Calculated properties

harmonic transition-state theory on optB88-vdW//rev-vdW-DF2 predicts that the reaction Si(CH₃)₂* → SiCH₃* + CH₃* on Al/Cu-terminated η2-CuAl(001) (axes b < c < a) (remark: the same calculation in rev-vdW-DF2 missed its lab check on barriers) has a log10 k_fwd (s⁻¹) at 200 °C of 3.4, a log10 k_fwd (s⁻¹) at 300 °C of 5.0, a log10 k_fwd (s⁻¹) at 400 °C of 6.1 and a log10 of the reverse reaction rate per site in s⁻¹ at unit coverages and 300 °C of 1.2.
harmonic transition-state theory on r2SCAN+rVV10//rev-vdW-DF2 gives the reaction Hf(N(CH3)2)2(NH3)* → Hf(HN(CH3)2)(N(CH3)2)(NH2)* on Hf/N-terminated HfN(100) (remark: the same calculation in rev-vdW-DF2 missed its lab check on barriers; further bonds break past the saddle) a log10 k_fwd (s⁻¹) at 200 °C of 3.2, a log10 k_fwd (s⁻¹) at 300 °C of 4.8, a log10 k_fwd (s⁻¹) at 400 °C of 6.0 and a log10 of the reverse rate coefficient in s⁻¹ at 300 °C of 5.0.
harmonic transition-state theory on r2SCAN+rVV10//rev-vdW-DF2 predicts that the reaction Ru(Me-amd)2(CO)2* + O* → Ru(CH3NC(CH3)NCH2)(Me-amd)(CO)2* + OH* on Ru(10-15) precovered with 5.9 O per nm² (1.69 nm² cell, Me-amd: N,N'-dimethylacetamidinate) (remark: the same calculation in rev-vdW-DF2 missed its lab check on clean surfaces' barriers; the layer rearranges into a higher form than its reference, and a lower one may exist; the search may have missed a lower arrangement of the layer; may be too fast, as any rise to the separated fragments isn't counted) has a base-10 logarithm of the per-site forward rate constant in s⁻¹ at 200 °C and unit coverages of -7.1, a base-10 logarithm of the per-site forward rate constant in s⁻¹ at 300 °C and unit coverages of -3.5 and a base-10 logarithm of the per-site forward rate constant in s⁻¹ at 400 °C and unit coverages of -1.0.
harmonic transition-state theory on RPBE//rev-vdW-DF2 gives the reaction MoO(PhEt)* → MoO* + PhEt* on Mo(321) (PhEt: ethylbenzene) (remark: an adsorbate's ring lies on the surface, and has nearly left its metal) a log10 k_fwd (s⁻¹) at 200 °C of 6.6, a log10 k_fwd (s⁻¹) at 300 °C of 7.7 and a log10 k_fwd (s⁻¹) at 400 °C of 8.4.
harmonic transition-state theory on r2SCAN+rVV10//rev-vdW-DF2 gives the reaction Co(CO)₄* → Co(CO)₃* + CO* on Co/Si-terminated CoSi(100) precovered with 2.6 N(CH₃)₂ per nm² (surface cell area 1.17 nm²) (remark: the same calculation in rev-vdW-DF2 missed its lab check on clean surfaces' barriers; the energy of spin polarization is rev-vdW-DF2's; an adsorbed state may be short-lived; it may split as it lands; the barrier may be too high, as the path starts above the reactants' lowest state; the saddle is mainly another motion than the bond's breaking; the slab's lower magnetic state isn't used; may be too fast, as any rise to the separated fragments isn't counted) a log10 k_fwd (s⁻¹) at 200 °C of 8.3, a log10 k_fwd (s⁻¹) at 300 °C of 9.0 and a log10 k_fwd (s⁻¹) at 400 °C of 9.5.
harmonic transition-state theory on optB88-vdW//rev-vdW-DF2 gives SiI₂OCH(CH₃)₂(ads) → CH₃CH(CH₃)O(ads) + SiI₂(ads) on C54-TiSi₂(131), Si/Ti-terminated, Miller indices referred to axes a < b < c (remark: the same calculation in rev-vdW-DF2 missed its lab check on barriers; further bonds break past the saddle) a log10 k_fwd (s⁻¹) at 200 °C of 7.7, a log10 k_fwd (s⁻¹) at 300 °C of 8.7, a log10 k_fwd (s⁻¹) at 400 °C of 9.3 and a log10 of the reverse reaction rate per site in s⁻¹ at unit coverages and 300 °C of 6.7.
harmonic transition-state theory on r2SCAN+rVV10//rev-vdW-DF2 predicts that the ε-TaN(101̄1) surface reaction Ta(NH₂)I₄(ad) + H(ad) → Ta(NH₂)I₃(ad) + HI(ad) (N termination) (remark: the same calculation in rev-vdW-DF2 missed its lab check on barriers; the barrier may be far too high, as the path may not begin at the reactant's lowest pose; no saddle, and the path may rise further) has a base-10 logarithm of the per-site forward rate constant in s⁻¹ at 200 °C and unit coverages of -12.4, a base-10 logarithm of the per-site forward rate constant in s⁻¹ at 300 °C and unit coverages of -8.0, a base-10 logarithm of the per-site forward rate constant in s⁻¹ at 400 °C and unit coverages of -4.9 and a log10 of the reverse reaction rate per site in s⁻¹ at unit coverages and 300 °C of 2.9.
harmonic transition-state theory on RPBE//rev-vdW-DF2 predicts that the reaction Ni(CH3CH(CH2)CH3)(tmeda)Cl* → Ni(tmeda)Cl* + CH3CH(CH2)CH3* on Al-terminated NiAl(100) (tmeda: tetramethylethylenediamine) (remark: no saddle, as the path falls straight to the products; further bonds break past the saddle) has a log10 k_fwd (s⁻¹) at 200 °C of 10.1, a log10 k_fwd (s⁻¹) at 300 °C of 10.5, a log10 k_fwd (s⁻¹) at 400 °C of 10.7 and a log10 of the reverse reaction rate per site in s⁻¹ at unit coverages and 300 °C of -17.7.
harmonic transition-state theory on optB88-vdW//rev-vdW-DF2 predicts that Ni(CH₂CHCH₂)₂* dissociation to Ni(CH₂CHCH₂)(CH₂CHCH)* and H* on the Ni/Si-terminated NiSi(111) surface at a preadsorbed CH₂CHCH₂ coverage of 1.7 nm⁻² (surface cell area 1.16 nm²) (remark: the same calculation in rev-vdW-DF2 missed its lab check on clean surfaces' barriers; the layer rearranges into a higher form than its reference, and a lower one may exist; may be too fast, as any rise to the separated fragments isn't counted) has a log10 k_fwd (s⁻¹) at 200 °C of 6.1, a log10 k_fwd (s⁻¹) at 300 °C of 7.4, a log10 k_fwd (s⁻¹) at 400 °C of 8.4 and a log₁₀ of the reaction probability per gas-surface collision at 300 °C, without blocking by the layer of 0.0.
harmonic transition-state theory on r2SCAN+rVV10//rev-vdW-DF2 predicts that Al(C₂H₅)₃Cl* → Al(C₂H₅)₃* + Cl* on the Al-terminated Ni₂Al₃(101̄1) surface (remark: the same calculation in rev-vdW-DF2 missed its lab check on barriers; no saddle, and the path may rise further; a reactant or product has no intact minimum) has a log10 k_fwd (s⁻¹) at 200 °C of 7.2, a log10 k_fwd (s⁻¹) at 300 °C of 8.4 and a log10 k_fwd (s⁻¹) at 400 °C of 9.3.
harmonic transition-state theory on optB88-vdW//rev-vdW-DF2 gives the reaction Ti(CH3)2Cp2* → Ti(CH3)Cp2* + CH3* on Si/Ti-terminated Ti5Si3(0001) (remark: the same calculation in rev-vdW-DF2 missed its lab check on barriers; the program warned about an electronic state) a log10 k_fwd (s⁻¹) at 200 °C of 3.0, a log10 k_fwd (s⁻¹) at 300 °C of 4.6, a log10 k_fwd (s⁻¹) at 400 °C of 5.7 and a log10 of the reactive uptake coefficient per gas-surface collision at T = 300 °C of 0.0.
harmonic transition-state theory on rev-vdW-DF2 predicts that the reaction Ir(EtCp)* → Ir(cyclo[C(CH2CH2)CHCHCHCH])* + H* on Ir(100) (remark: this method missed its lab check on barriers) has a log10 k_fwd (s⁻¹) at 200 °C of 6.9, a log10 k_fwd (s⁻¹) at 300 °C of 7.8 and a log10 k_fwd (s⁻¹) at 400 °C of 8.4.
harmonic transition-state theory on r2SCAN+rVV10//rev-vdW-DF2 predicts that the reaction AlCpI* → AlI* + (Cp)* on Al/Rh-terminated RhAl(110) (remark: the same calculation in rev-vdW-DF2 missed its lab check on barriers; an adsorbate's ring lies on the surface, and has nearly left its metal) has a log10 k_fwd (s⁻¹) at 200 °C of 9.4, a log10 k_fwd (s⁻¹) at 300 °C of 10.2 and a log10 k_fwd (s⁻¹) at 400 °C of 10.7.
harmonic transition-state theory on RPBE//rev-vdW-DF2 predicts that the reaction Sc(Me-amd)Cp2* → Sc(CH3NC(CH3)NCH2)Cp2* + H* on Al/Sc-terminated Al3Sc(111) precovered with 3.4 C2H5 per nm² (2.03 nm² cell, Me-amd: N,N'-dimethylacetamidinate) (remark: may be too fast, as any rise to the separated fragments isn't counted; the reactant is unbound in this method, so this means little) has a log10 k_fwd (s⁻¹) at 200 °C of -3.9, a log10 k_fwd (s⁻¹) at 300 °C of -1.1 and a log10 k_fwd (s⁻¹) at 400 °C of 1.0.
harmonic transition-state theory on r2SCAN+rVV10//rev-vdW-DF2 gives the reaction SiH3CH3* → SiH2CH3* + H* on Si-terminated tetragonal WSi2(112) precovered with 18.5 W per nm² (1.24 nm² cell) (remark: the same calculation in rev-vdW-DF2 missed its lab check on clean surfaces' barriers; an adsorbed state may be short-lived; it may split as it lands; the barrier may be far too high, as the path may not begin at the reactant's lowest pose; the layer is metastable; the barrier may be far too high, as the top wasn't joined to the reactant; no saddle, as the path falls straight to the products) a log10 k_fwd (s⁻¹) at 200 °C of 7.1, a log10 k_fwd (s⁻¹) at 300 °C of 8.1 and a log10 k_fwd (s⁻¹) at 400 °C of 8.7.
harmonic transition-state theory on RPBE//rev-vdW-DF2 predicts that the reaction Ni(CH2CHCH2)(Cp)* → Ni(Cp)* + CH2CHCH2* on Si-terminated NiSi2(111) precovered with 2.6 N(CH3)2 per nm² (surface cell area 1.15 nm²) (remark: may be too fast, as any rise to the separated fragments isn't counted; the reactant is unbound in this method, so this means little) has a log10 k_fwd (s⁻¹) at 200 °C of 10.4, a log10 k_fwd (s⁻¹) at 300 °C of 11.0 and a log10 k_fwd (s⁻¹) at 400 °C of 11.4.
harmonic transition-state theory on optB88-vdW//rev-vdW-DF2 gives the reaction Si3H8* → SiH3SiH2* + SiH3* on Ni-terminated δ-Ni2Si(100) (axes b < a < c) precovered with 2.9 CH2CHCH2 per nm² (surface cell area 1.05 nm²) (remark: the same calculation in rev-vdW-DF2 missed its lab check on clean surfaces' barriers; the layer rearranges into a higher form than its reference, and a lower one may exist; an adsorbate has partly split; it may split as it lands) a log10 k_fwd (s⁻¹) at 200 °C of 6.2, a log10 k_fwd (s⁻¹) at 300 °C of 7.4 and a log10 k_fwd (s⁻¹) at 400 °C of 8.3.
harmonic transition-state theory on r2SCAN+rVV10//rev-vdW-DF2 predicts that Al(CH3)2(Cp)* → Al(CH3)(Cp)* + CH₃* on the Al/Co-terminated CoAl(110) surface (remark: the same calculation in rev-vdW-DF2 missed its lab check on barriers; an adsorbate's ring lies on the surface, and has nearly left its metal; no saddle, as the path falls straight to the products; the slab's lower magnetic state isn't used) has a log10 k_fwd (s⁻¹) at 200 °C of 12.6, a log10 k_fwd (s⁻¹) at 300 °C of 12.8, a log10 k_fwd (s⁻¹) at 400 °C of 12.9 and a log10 of the reverse reaction rate per site in s⁻¹ at unit coverages and 300 °C of -0.6.
harmonic transition-state theory on r2SCAN+rVV10//rev-vdW-DF2 gives cyclo[CCH(O)CH₂CH₂CCHCHCH₂]* → cyclo[CCH(O)CH₂CH₂CCHCHCH]* + H* on Rh(100) (remark: the same calculation in rev-vdW-DF2 missed its lab check on barriers) a log10 k_fwd (s⁻¹) at 200 °C of 8.8, a log10 k_fwd (s⁻¹) at 300 °C of 9.6, a log10 k_fwd (s⁻¹) at 400 °C of 10.2 and a log10 of the reverse reaction rate per site in s⁻¹ at unit coverages and 300 °C of 5.0.
harmonic transition-state theory on rev-vdW-DF2 predicts that AlI₃* → AlI₂* + I* on Ir-precovered Al/Ir-terminated IrAl(110) (15.6 Ir/nm²) (surface cell area 1.02 nm²) (remark: this method missed its lab check on clean surfaces' barriers; a bond is so stretched that an adsorbate may be little more than its pieces; an adsorbed state may be short-lived; it may split as it lands; may be too fast, as any rise to the separated fragments isn't counted) has a log10 k_fwd (s⁻¹) at 200 °C of 9.3, a log10 k_fwd (s⁻¹) at 300 °C of 9.9 and a log10 k_fwd (s⁻¹) at 400 °C of 10.2.
harmonic transition-state theory on RPBE//rev-vdW-DF2 predicts that the reaction MoO2Br2* → MoOBr2* + O* on Si-terminated Mo5Si3(110) (remark: it probably has a faster way to split) has a log10 k_fwd (s⁻¹) at 200 °C of 9.0, a log10 k_fwd (s⁻¹) at 300 °C of 9.8, a log10 k_fwd (s⁻¹) at 400 °C of 10.3, a log10 of the reverse reaction rate per site in s⁻¹ at unit coverages and 300 °C of 0.7 and a log10 of the reactive uptake coefficient per gas-surface collision at T = 300 °C of -1.6.
harmonic transition-state theory on RPBE//rev-vdW-DF2 gives the dissociation of adsorbed HN(CH₃)₂ into adsorbed N(CH₃)₂ and H on the Co/Si-terminated CoSi₂(110) surface a log10 k_fwd (s⁻¹) at 200 °C of 1.9, a log10 k_fwd (s⁻¹) at 300 °C of 3.9, a log10 k_fwd (s⁻¹) at 400 °C of 5.3, a log10 of the reverse reaction rate per site in s⁻¹ at unit coverages and 300 °C of 4.0 and a log10 of the reactive uptake coefficient per gas-surface collision at T = 300 °C of -9.7.
harmonic transition-state theory on RPBE//rev-vdW-DF2 gives the surface reaction Ta(CH₃)₃Cl₂(ad) → Ta(CH₃)₂Cl₂(ad) + CH₃(ad) on Si-terminated TaSi₂(101̄2) after deposition of 11.8 Si atoms/nm² (surface cell area 1.53 nm²) (remark: the surface itself rearranges; no saddle, as the path falls straight to the products; may be too fast, as any rise to the separated fragments isn't counted; further bonds break past the saddle; the reactant is unbound in this method, so this means little) a log10 k_fwd (s⁻¹) at 200 °C of 8.5, a log10 k_fwd (s⁻¹) at 300 °C of 8.9 and a log10 k_fwd (s⁻¹) at 400 °C of 9.1.
harmonic transition-state theory on r2SCAN+rVV10//rev-vdW-DF2 gives the reaction H2O* + O* → 2 OH* on Si-terminated NbSi2(10-12) precovered with 13.7 O per nm² (surface cell area 1.53 nm²) (remark: the same calculation in rev-vdW-DF2 missed its lab check on clean surfaces' barriers; the surface itself rearranges; the layer rearranges into a lower form than its reference; the layer rearranges into a higher form than its reference, and a lower one may exist; the layer has a lower arrangement that the search missed; may include a further rebuilding of the surface; the barrier may be too low, as DFT didn't follow the whole path) a base-10 logarithm of the per-site forward rate constant in s⁻¹ at 200 °C and unit coverages of 13.0, a base-10 logarithm of the per-site forward rate constant in s⁻¹ at 300 °C and unit coverages of 13.0 and a base-10 logarithm of the per-site forward rate constant in s⁻¹ at 400 °C and unit coverages of 13.0.